Calculated properties

[HSE06 on r2SCAN geometries] amorphous In-Ga-Zn-O (In:Ga:Zn = 1:4:1), O atom (bonded to 1 In and 2 Ga; 3.40 Å from the defect) at interstitial H (charge +1; as a hydroxyl; nearest metals Ga at 2.4 Å, In at 2.8 Å, Ga at 2.8 Å, Ga at 3.0 Å and In at 3.1 Å) (remark: such values missed their lab check; a learned potential made the glass): ¹⁷O quadrupole coupling constant (C_Q) = 5.57 MHz
[HSE06 on r2SCAN geometries] a-Ga-Zn-O (cation ratio Ga:Zn = 2:1), O atom (bonded to 2 Ga and 1 Zn; 3.07 Å from the defect) (the higher in coupling of 2 such) at an O vacancy (charge +2; the missing O was bonded to 2 Ga and 1 Zn; nearest metals Ga at 2.3 Å, Zn at 2.3 Å, Ga at 2.4 Å, Ga at 3.1 Å and Ga at 3.4 Å) (remark: such values missed their lab check; a learned potential made the glass): ¹⁷O quadrupole coupling constant (C_Q) = 5.63 MHz
[LAK on r2SCAN geometries] Ga2O3 (amorphous), O atom (bonded to 3 Ga; 2.38 Å from the defect) at interstitial H (charge -1; as H on metal; nearest metals Ga at 1.6 Å, Ga at 1.8 Å, Ga at 2.8 Å, Ga at 2.9 Å and Ga at 3.0 Å) (remark: such values missed their lab check; a learned potential made the glass; usually not the lowest form at this charge): ¹⁷O quadrupole coupling constant (C_Q) = 5.01 MHz
[LAK on r2SCAN geometries] amorphous In-Ga-Zn oxide (In:Ga:Zn = 2:3:1), O atom (of a hydroxyl; neighbours In at 2.20 Å (which has 6 O), In at 2.22 Å (6 O); H at 0.974 Å; 0.97 Å from the defect) at interstitial H (charge +1; as a hydroxyl; nearest metals Ga at 2.6 Å, In at 2.7 Å, In at 2.7 Å, Zn at 3.2 Å and Ga at 3.2 Å) (remark: such values missed their lab check; a learned potential made the glass; includes a lasting rearrangement of the glass; the sign means little, as η is near 1): ¹⁷O quadrupole coupling constant (C_Q) = -6.23 MHz, EFG asymmetry parameter η = 0.81
[r2SCAN with semicore states] amorphous In-Ga-Zn-O (In:Ga:Zn = 3:2:1), O atom (bonded to 1 In, 1 Ga and 1 Zn at 1.83 to 2.25 Å), non-defective cell, melt-quench realization 4 (remark: such values missed their lab check; a learned potential made the glass): ¹⁷O quadrupole coupling constant (C_Q) = 5.21 MHz
[LAK on r2SCAN geometries] a-Ga-Zn-O (cation ratio Ga:Zn = 5:1), O atom (bonded to 2 Ga at 1.75 to 1.79 Å), non-defective cell, melt-quench realization 4 (remark: such values missed their lab check; a learned potential made the glass; the sign means little, as η is near 1): ¹⁷O quadrupole coupling constant (C_Q) = 4.27 MHz
[LAK on r2SCAN geometries] amorphous In-Ga-Zn-O (In:Ga:Zn = 3:1:1), O atom (bonded to 2 In and 2 Zn; 3.08 Å from the defect) at an O vacancy holding one H (charge -1; as H on metal; the missing O was bonded to 2 In and 2 Zn; nearest metals Zn at 1.7 Å, In at 2.2 Å, Zn at 2.3 Å, In at 2.6 Å and Zn at 3.7 Å) (remark: such values missed their lab check; a learned potential made the glass; it may ionize in a larger cell; metals trap two of the electrons, and in HSE06 such forms are almost never as stable as charge +1): ¹⁷O quadrupole coupling constant (C_Q) = 3.34 MHz
[LAK on r2SCAN geometries] a-In-Ga-O (cation ratio In:Ga = 2:1), O atom (bonded to 3 In; 2.61 Å from the defect) at an O vacancy with one H 4.1 Å away (charge -1; as H on metal; the missing O was bonded to 1 In and 2 Ga; the metals nearest to the vacant site are In at 1.6 Å, In at 1.6 Å, In at 2.9 Å, In at 3.2 Å and Ga at 3.5 Å) (remark: such values missed their lab check; a learned potential made the glass; metals trap two of the electrons, and in HSE06 such forms are almost never as stable as charge +1): ¹⁷O quadrupole coupling constant (C_Q) = 3.82 MHz